Si(100)-(2×1), with one Br on each dimer atom, etch step (*Si)2(*SiBr)SiBr + HBr(g) → (*Si)2SiBr2 + *SiHBr (HBr breaking the Si-Si dimer bond), 1.18 nm² cell by RPBE//r2SCAN+rVV10 (remark: not checked against measurements) -> adsorption energy before reaction (negative if bound) 0.06 eV, energy of reaction, separated reactants to product 1.51 eV
OH-terminated α-cristobalite SiO$_{2}$(101), 4.9 single SiOH/nm², reaction O-Ru(EtCp)* + H2 → O-RuH* + EtCpH (co-reactant's ligand exchange; following O-H* + Ru(EtCp)(dmpd) → O-Ru(EtCp)* + Hdmpd; the grafted Ru is bonded to one O and one OH of the surface; dmpd = 2,4-dimethylpentadienyl), 1.63 nm² simulation cell by rev-vdW-DF2//r2SCAN+rVV10 (remark: not checked against measurements; the reference surface relaxed to a lower form) -> adsorption energy before reaction (negative if bound) -0.38 eV, ΔE$_{rxn}$ from the separated reactants to the separated products 3.31 eV, reaction energy at the most stable site found, from separated reactants to separated products 3.19 eV